Crystal & Space group & Theory & Elastic shear modulus [GPa] & Young's modulus of elasticity [GPa] & Poisson's ratio & ρ$_{calc}$ [g/cm^3] & Incompressibility K [GPa] & Universal anisotropy factor A$_{U}$ & experiment \\
\hline
LiFe$_{6}$Ge$_{4}$ & R$\bar{3}$m, No. 166 & r2SCAN meta-GGA & 67.9 & 173 & 0.27 & 7.27 & 125 & 0.80 & LiFe6Ge4 (monoclinic, C2/m): density = 7.1 g/cm³ (directly measured, not X-ray density) \\